Computed values

| compound | space group | system | theory | result |
|---|---|---|---|---|
| In2GaAlO6 | P-6m2 | P substituting for O (next to 3 Ga), 4.17% P | GGA-PBEsol | lattice parameter along the a axis 3.307 Å; c 12.44 Å; average bond length at the dopant site (3 nearest neighbors) 2.189 Å; change in average atomic volume 4.688 % |
| C3TaZr2 | No. 164 | (10-10) face, 11.2 Å slab | PET-OMat-S (machine-learned potential) | surface energy per unit area 3.05 J m-2 |
| S4SnTi | No. 12 | two-dimensional (2D) nanosheet, 3L | PBE+D3(BJ) | avg. NN distance rNN 2.466 Å; z_max − z_min of the atomic positions 14.28 Å; mean interlayer d-spacing 5.673 Å |
| MoTa | No. 65 | (1 0 0) face, 6.5 Å slab | GGA-PBE | work function φ 3.91 eV |